r2SCAN predicts that an O atom (bonded to 2 In and 2 Zn; 3.76 Å from the defect) at an O vacancy (charge 0; the missing O was bonded to 3 In; nearest metals In at 1.3 Å, In at 1.9 Å, In at 2.6 Å, In at 3.6 Å and Zn at 3.8 Å) in amorphous In-Ga-Zn-O (In:Ga:Zn = 3:1:2) (remark: not checked against measurements; a learned potential made the glass; with the core hole its sign may differ) has an initial-state chemical shift of the O 1s binding energy from its mean in the defect-free film of -0.09 eV and an initial-state ΔBE(O 1s) vs. the same atom without the defect of -0.06 eV.
RPBE on rescaled PBEsol geometries gives atomic chlorine adsorbed on the (0001) surface of Ru [#194] (A step (close-packed, square microfacet) of the unreconstructed stepped (01-19) surface, 10.5 Å mean terrace width, A/B steps alternating, 1 Cl every 8.1 Å along the step) (remark: not checked against measurements) a step binding energy (most stable step site vs. most stable terrace site, positive if the step is favored) of 0.37 eV, a ΔE$_{step}$ per unit step length (Cl, terrace → step) of -45 meV/Å, a base-10 logarithm of the occupation of the most favourable step site relative to the most favourable terrace site (dilute Boltzmann approximation, 25 °C) of 6.3, a base-10 logarithm of the occupation of the most favourable step site relative to the most favourable terrace site (dilute Boltzmann approximation, 200 °C) of 4.0 and a base-10 logarithm of the occupation of the most favourable step site relative to the most favourable terrace site (dilute Boltzmann approximation, 400 °C) of 2.8.
r2SCAN predicts that an O atom (bonded to 1 In and 2 Ga; 2.73 Å from the defect) at interstitial H (charge -1; as a hydroxyl; nearest metals In at 2.6 Å, Zn at 2.6 Å, Ga at 3.0 Å, Ga at 3.0 Å and Ga at 3.1 Å) in amorphous InGaZnO4 of low density (5.24 g/cm³) (remark: not checked against measurements; a learned potential made the glass; metals trap two of the electrons, and in HSE06 such forms are almost never as stable as charge +1; without the cell's charged background, about 0.2 eV higher per unit of positive charge; with the core hole its sign may differ) has an initial-state chemical shift of the O 1s binding energy from its mean in the defect-free film of -0.08 eV and an initial-state ΔBE(O 1s) vs. the same atom without the defect of -0.05 eV.
DD-PBE0 on HSE06 geometries gives V$_{\mathrm{Sn}}$-H$_{\mathrm{i}}$ in cassiterite (SnO$_2$) (charge -2, spin 1/2, about C1 symmetry, nucleus: Sn with 6 O at 2.06 to 2.08 Å, 3.58 Å from the atom with the most spin) (remark: the isotropic part lacks core polarization) a Fermi contact term of the ¹¹⁹Sn hyperfine interaction of 20.8 MHz and an axial component b of the tin-119 hyperfine tensor (A∥ = A$_{iso}$ + 2b) of -0.82 MHz.